First-principles data

- a-InGaZnO4, Ga atom (bonded to 4 O; 3.86 Å from the defect) at an O vacancy (charge +2; the missing O was bonded to 1 Ga and 2 Zn; nearest metals Zn at 1.9 Å, Ga at 2.1 Å, Zn at 2.6 Å, Zn at 2.8 Å and Zn at 3.3 Å): r2SCAN (remark: such values missed their lab check; a learned potential made the glass) ⁷¹Ga NMR quadrupolar coupling parameter C_Q -24.7 MHz, quadrupolar asymmetry 0.32
- a-Ga2O3, Ga atom (bonded to 6 O; 3.88 Å from the defect) at an O vacancy holding one H (charge -1; as H on metal; the missing O was bonded to 3 Ga; nearest metals Ga at 1.6 Å, Ga at 1.6 Å, Ga at 2.1 Å, Ga at 3.3 Å and Ga at 3.4 Å): HSE06 on r2SCAN geometries (remark: such values missed their lab check; a learned potential made the glass; metals trap two of the electrons, and in HSE06 such forms are almost never as stable as charge +1) ⁷¹Ga NMR quadrupolar coupling parameter C_Q -13.2 MHz
- a-In-Ga-O (cation ratio In:Ga = 1:5), Ga atom (bonded to 4 O at 1.86 to 1.91 Å), defect-free, melt-quenched sample 1: LAK on r2SCAN geometries (remark: such values missed their lab check; a learned potential made the glass) ⁷¹Ga NMR quadrupolar coupling parameter C_Q 12.3 MHz
- amorphous In-Ga-Zn oxide (In:Ga:Zn = 4:2:3), Ga atom (bonded to 4 O at 1.79 to 1.87 Å), defect-free, quenched sample 4: HSE06 on r2SCAN geometries (remark: such values missed their lab check; a learned potential made the glass) ⁷¹Ga NMR quadrupolar coupling parameter C_Q 17.2 MHz
- amorphous 1:3:6 indium-gallium-zinc oxide, Ga atom (bonded to 5 O at 1.82 to 2.05 Å), defect-free, melt-quenched sample 4: r2SCAN with semicore states (remark: such values missed their lab check; a learned potential made the glass) ⁷¹Ga NMR quadrupolar coupling parameter C_Q -17.8 MHz
- amorphous In-Ga-Zn oxide (In:Ga:Zn = 1:4:1), Ga atom (bonded to 4 O at 1.81 to 1.89 Å) (the lower in coupling of 2 such), defect-free, quenched sample 2: r2SCAN (remark: such values missed their lab check; a learned potential made the glass) ⁷¹Ga NMR quadrupolar coupling parameter C_Q -13.9 MHz, quadrupolar asymmetry 0.43
- amorphous 1:2:1 indium-gallium-zinc oxide, Ga atom (bonded to 4 O; 2.52 Å from the defect) at interstitial H (charge -1; as a hydroxyl; nearest metals Ga at 2.5 Å, Ga at 2.6 Å, Ga at 2.9 Å, Ga at 3.0 Å and Zn at 3.2 Å): r2SCAN (remark: such values missed their lab check; a learned potential made the glass; metals trap two of the electrons, and in HSE06 such forms are almost never as stable as charge +1) ⁷¹Ga NMR quadrupolar coupling parameter C_Q 16.9 MHz, quadrupolar asymmetry 0.48
- amorphous 2:3:1 indium-gallium-zinc oxide, Ga atom (bonded to 4 O; to 5 O without the defect; 2.46 Å from the defect) at an O vacancy holding two H (charge +2; as one H on metal and a hydroxyl; the missing O was bonded to 1 In and 2 Ga; nearest metals Ga at 2.0 Å, In at 2.0 Å, Ga at 2.5 Å, Zn at 3.5 Å and Ga at 3.5 Å): LAK on r2SCAN geometries (remark: such values missed their lab check; a learned potential made the glass) ⁷¹Ga NMR quadrupolar coupling parameter C_Q 12.0 MHz
- amorphous In-Ga-Zn oxide (In:Ga:Zn = 2:2:1), Ga atom (bonded to 5 O at 1.88 to 1.98 Å), defect-free, quenched sample 3: r2SCAN (remark: such values missed their lab check; a learned potential made the glass) ⁷¹Ga NMR quadrupolar coupling parameter C_Q -8.2 MHz, quadrupolar asymmetry 0.76
- amorphous 5:1:3 indium-gallium-zinc oxide, Ga atom (neighbours O at 1.82, 1.83 and 1.89 Å; H at 1.72 Å; nearest metal Ga at 3.03 Å; 1.72 Å from the defect) at an O vacancy holding one H (charge +1; as H on metal; the missing O was bonded to 1 Ga and 2 Zn; nearest metals Ga at 1.9 Å, Zn at 2.0 Å, Zn at 2.3 Å, In at 3.0 Å and Ga at 3.4 Å): LAK on r2SCAN geometries (remark: such values missed their lab check; a learned potential made the glass) ⁷¹Ga NMR quadrupolar coupling parameter C_Q 20.7 MHz, quadrupolar asymmetry 0.47
- amorphous Ga-Zn oxide (Ga:Zn = 1:2), Ga atom (neighbours O at 1.91, 1.93, 1.93, 1.96 and 1.97 Å; nearest metal Zn at 2.77 Å; 3.17 Å from the defect) at interstitial H (charge +1; as a hydroxyl; nearest metals Zn at 2.5 Å, Zn at 2.5 Å, Zn at 2.7 Å, Zn at 2.9 Å and Zn at 3.2 Å): HSE06 on r2SCAN geometries (remark: such values missed their lab check; a learned potential made the glass; includes a lasting rearrangement of the glass) ⁷¹Ga NMR quadrupolar coupling parameter C_Q 18.8 MHz, quadrupolar asymmetry 0.79
- amorphous Ga-Zn oxide (Ga:Zn = 2:1), Ga atom (bonded to 4 O; 3.68 Å from the defect) at interstitial H (charge -1; as a hydroxyl; nearest metals Zn at 2.6 Å, Zn at 2.6 Å, Zn at 2.6 Å, Zn at 2.7 Å and Zn at 2.7 Å): LAK on r2SCAN geometries (remark: such values missed their lab check; a learned potential made the glass; metals trap two of the electrons, and in HSE06 such forms are almost never as stable as charge +1; includes a lasting rearrangement of the glass) ⁷¹Ga NMR quadrupolar coupling parameter C_Q 12.3 MHz
- amorphous Ga-Zn oxide (Ga:Zn = 1:1), Ga atom (bonded to 4 O at 1.81 to 1.96 Å), defect-free, quenched sample 1: r2SCAN (remark: such values missed their lab check; a learned potential made the glass) ⁷¹Ga NMR quadrupolar coupling parameter C_Q 24.6 MHz, quadrupolar asymmetry 0.72
- amorphous 1:1:2 indium-gallium-zinc oxide, Ga atom (bonded to 4 O; 3.97 Å from the defect) at interstitial H (charge +1; as a hydroxyl; nearest metals Ga at 2.4 Å, Zn at 2.5 Å, Ga at 3.2 Å, In at 3.3 Å and In at 3.6 Å): r2SCAN (remark: such values missed their lab check; a learned potential made the glass) ⁷¹Ga NMR quadrupolar coupling parameter C_Q 6.4 MHz, quadrupolar asymmetry 0.79
- amorphous In-Ga-Zn oxide (In:Ga:Zn = 4:1:1), Ga atom (bonded to 4 O; 3.73 Å from the defect) at interstitial H (charge +1; as a hydroxyl; nearest metals Zn at 2.2 Å, Zn at 2.3 Å, In at 2.7 Å, In at 2.7 Å and In at 2.8 Å): LAK on r2SCAN geometries (remark: such values missed their lab check; a learned potential made the glass; includes a lasting rearrangement of the glass) ⁷¹Ga NMR quadrupolar coupling parameter C_Q -15.5 MHz
- amorphous Ga-Zn oxide (Ga:Zn = 5:1), Ga atom (bonded to 4 O; 3.91 Å from the defect) at an O vacancy holding one H (charge -1; as H on metal; the missing O was bonded to 3 Ga; nearest metals Ga at 1.5 Å, Ga at 1.7 Å, Ga at 2.1 Å, Ga at 3.2 Å and Ga at 3.4 Å): LAK on r2SCAN geometries (remark: such values missed their lab check; a learned potential made the glass; metals trap two of the electrons, and in HSE06 such forms are almost never as stable as charge +1) ⁷¹Ga NMR quadrupolar coupling parameter C_Q -6.8 MHz